First-principles data

r2SCAN+rVV10 gives an O dangling bond (backed by two Al) with F in place of the O near the interface of amorphous Al2O3 on monolayer WSe2 (1.3 Å into the amorphous Al2O3 from interface 1) (remark: one site in one model; the defect moves or rebonds away from this site; not checked against measurements) a passivation reaction energy (negative if exothermic) exchanging atoms with F2 molecules and O2 molecules (Fermi level at mid-gap of monolayer WSe2) of -0.86 eV.